Er4P3Te [P63/mmc] was studied in r²SCAN (remark: 4f levels left out), where its calculated E_gap equals 0.0 eV. Within r²SCAN, cubic WYSrNaO₆ [F4̄3m, no. 216] is found to have a calculated E_gap of 3.0 eV.